First-principles data

crystal  symmetry  method  calculated band gap Eg [eV]
ordered Na₀.₅Li₀.₅Ta₀.₅Nb₀.₅O₃  R3, rhombohedral  LDA  3.03
Hg₃STe₂  P3m1, trigonal  r2SCAN0  0.74